r2SCAN+rVV10 run on Na3EuI6 in C2 finished: Eu–I nearest-neighbor distance = 3.12 Å, Na–I nearest-neighbor distance = 3.15 Å